Crystal	Symmetry	Case	Method	Remark	Result
alpha-quartz SiO2	-	native Si interstitial (Si_i), charge +3, spin 1/2, about C1 symmetry	HSE06	this charge is never the stable one	spin population summed over all O atoms 0.35 electrons; spin population summed over all Si atoms 0.65 electrons
m-ZrO2	-	native O interstitial (O_i), charge +1, spin 1/2, about C1 symmetry	r2SCAN on HSE06 geometries	this charge is never the stable one	spin population summed over all O atoms 1.03 electrons; spin population summed over all Zr atoms -0.03 electrons
rutile TiO2	P42/mnm	vacancy of O, charge 0, spin 1, about C1 symmetry	DD-PBE0 on HSE06 geometries	-	spin population summed over all O atoms 0.07 electrons; spin population summed over all Ti atoms 1.93 electrons